First-principles data

Crystal & Symmetry & System & Functional & Remark & Result \\
\hline
tetragonal Al$_{4}$Cu$_{4}$Mo$_{3}$V & I4mm, #107 & - & DFT-LDA & - & N(E) within ~0.4 eV of E$_{F}$ 0.489 states/eV per atom \\
orthorhombic TaCuAuAgTe$_{4}$ & P222, #16 & - & HSE06 hybrid DFT & - & min. optical phonon freq. at Γ (imag. as negative) 38.90 cm⁻¹ \\
hexagonal Sc$_{2}$MgB$_{6}$ & P6/mmm, #191 & - & r2SCAN meta-GGA & - & theoretical band gap 0.00 eV \\
trigonal AlAgSe$_{2}$ & P3m1, #156 & +1.5% uniaxial deformation along [1$\bar{1}$00], cell otherwise fixed & GGA-PBEsol & - & strain energy E$_{s}$ 1.454 meV atom⁻¹; uniaxial stress (tension positive) 1.513 GPa \\
trigonal TiHfGe$_{2}$C$_{4}$ & P3m1, #156 & - & GGA-PBEsol & doubtful & hole conductivity effective mass (directional harmonic mean) 1.424 m0 \\
orthorhombic Ga$_{2}$Ni$_{2}$RuCuCr$_{2}$ & C222, #21 & - & GGA-PBEsol & not the ground state & longitudinal acoustic velocity (polycrystalline average) 5.542 km s⁻¹; v$_{t}$ (polycrystal) 2.744 km s⁻¹; Debye temperature Θ$_{D}$ from the average sound velocity 398.6 K \\
monoclinic Sn$_{3}$TaS$_{5}$Se$_{3}$ & Pm, #6 & - & r²SCAN+rVV10 & - & N(E) within ~0.4 eV of E$_{F}$ 0.160 states/eV per atom \\
L12 PdCu3 & Pm-3m & - & DFT-LDA & - & N(E) within ~0.2 eV of E$_{F}$ 0.374 states/eV per atom; ⟨v$_{F}$⟩ 7.042 10⁵ m/s \\